With r2SCAN+rVV10, we obtain for VTeSe4 (C2/m) a DOS at the Fermi level (SOC included) of 0.18 per eV per atom.
With r2SCAN+rVV10, we obtain for Na3PaPu2Se6 (C2/m) a DOS at the Fermi level (SOC included) of 0.69 per eV per atom.
Calculations on ScPdCuAu (F-43m) with r²SCAN yield a DOS at the Fermi level (SOC included) of 0.45 per eV per atom.
Calculations on Mg8Pd2Pt (Immm, orthorhombic) with r²SCAN yield a DOS at the Fermi level (SOC included) of 0.29 per eV per atom.
With r2SCAN+rVV10, we obtain for Y6InSi2Te3 (C2/m, monoclinic) a DOS at the Fermi level (SOC included) of 0.32 per eV per atom.
Calculations on HfSbS4 (C2/m) with r2SCAN+rVV10 yield a DOS at the Fermi level (SOC included) of 0.31 per eV per atom.
Calculations on TiIr (Cmmm, orthorhombic) with r²SCAN yield a DOS at the Fermi level (SOC included) of 0.65 per eV per atom and a cohesive energy including spin-orbit coupling of 6.47 eV per atom.
With r²SCAN, we obtain for Sr2Au3Ga (Pmm2) a DOS at the Fermi level (SOC included) of 0.53 per eV per atom.
With r²SCAN, we obtain for Ca2YPt4Ga3 (P-4m2, tetragonal) a DOS at the Fermi level (SOC included) of 0.47 per eV per atom.
Calculations on VWN (P4/nmm, tetragonal) with r²SCAN yield a DOS at the Fermi level (SOC included) of 0.43 per eV per atom and a cohesive energy including spin-orbit coupling of 6.38 eV per atom.
With r2SCAN+rVV10, we obtain for Ca2LaSb2 (P-3m1, trigonal) a DOS at the Fermi level (SOC included) of 0.68 per eV per atom.
With r²SCAN, we obtain for Sc5TaCo6 (Immm) a DOS at the Fermi level (SOC included) of 0.31 per eV per atom and a cohesive energy including spin-orbit coupling of 4.92 eV per atom.
With r²SCAN, we obtain for Cu2GeTeSe2 (Imm2, orthorhombic) a DOS at the Fermi level (SOC included) of 0.03 per eV per atom.
Calculations on FeHgAsO (P4/nmm, tetragonal) with r²SCAN yield a DOS at the Fermi level (SOC included) of 0.12 per eV per atom.
Calculations on SrCuBi (P-6m2) with r2SCAN+rVV10 yield a DOS at the Fermi level (SOC included) of 0.23 per eV per atom.
With r²SCAN, we obtain for Fe14CoIr (Cmmm) a DOS at the Fermi level (SOC included) of 0.59 per eV per atom and a cohesive energy including spin-orbit coupling of 4.79 eV per atom.
With r2SCAN+rVV10, we obtain for TiPtBi (R-3m) a DOS at the Fermi level (SOC included) of 0.60 per eV per atom.
With r²SCAN, we obtain for TiAu6In (C2/m) a DOS at the Fermi level (SOC included) of 0.27 per eV per atom.
Calculations on K2FeIrO6 (Fm-3m, cubic) with r2SCAN+U yield a DOS at the Fermi level (SOC included) of 0.39 per eV per atom.
With r²SCAN, we obtain for LaZn2Sn2 (I4/mmm, tetragonal) a DOS at the Fermi level (SOC included) of 0.46 per eV per atom.
With r²SCAN, we obtain for YNp5P6 (C2/m, monoclinic) a DOS at the Fermi level (SOC included) of 0.32 per eV per atom.
Calculations on IrAgZn4 (C2/m, monoclinic) with r²SCAN yield a DOS at the Fermi level (SOC included) of 0.30 per eV per atom.
Calculations on PdSn4As2 (C2/m) with r2SCAN+rVV10 yield a DOS at the Fermi level (SOC included) of 0.24 per eV per atom.
Calculations on Ca2Au4Ga3Ge (P-4m2) with r²SCAN yield a DOS at the Fermi level (SOC included) of 0.37 per eV per atom.
With r²SCAN, we obtain for UScPt6 (P4/mmm, tetragonal) a DOS at the Fermi level (SOC included) of 0.50 per eV per atom.
With r²SCAN, we obtain for TiTa2Nb (F-43m) a DOS at the Fermi level (SOC included) of 1.41 per eV per atom and a cohesive energy including spin-orbit coupling of 6.46 eV per atom.
Calculations on Li3Sc2PaS6 (C2/m, monoclinic) with r²SCAN yield a DOS at the Fermi level (SOC included) of 0.37 per eV per atom.
Calculations on Sc6Pt5In (Cmmm, orthorhombic) with r²SCAN yield a DOS at the Fermi level (SOC included) of 0.52 per eV per atom.
Calculations on La2Cu3AuAs4 (P-4m2, tetragonal) with r²SCAN yield a DOS at the Fermi level (SOC included) of 0.15 per eV per atom.
Calculations on Fe4CoPtSi2 (P-4m2) with r²SCAN yield a DOS at the Fermi level (SOC included) of 0.24 per eV per atom and a cohesive energy including spin-orbit coupling of 5.01 eV per atom.
Calculations on BaAu2As2 (C2/m, monoclinic) with r²SCAN yield a DOS at the Fermi level (SOC included) of 0.41 per eV per atom.
With r²SCAN, we obtain for Mn5Sb2 (Ibam, orthorhombic) a DOS at the Fermi level (SOC included) of 0.41 per eV per atom.